{"compound": "Mn2PdPtTe8", "space_group": "C2/m, #12", "method": "WC", "remark": "doubtful: it includes the strain energy of another functional's geometry", "ΔE_mix vs. P2/m MnPdTe4 and P2/m MnPtTe4 [meV per atom]": -0.036}